Computed values

Q: What does DFT-HSE06 give for B1 hafnium(III) nitride (+2% biaxial strain parallel to (111), zero out-of-plane strain)?
A: The DOS within ~0.2 eV of EF is 0.274 states/eV per atom, the average Fermi velocity is 11.97 10⁵ m/s, the strain energy is 17.95 meV per atom and the avg. in-plane stress (+ = tension) is 12.02 GPa.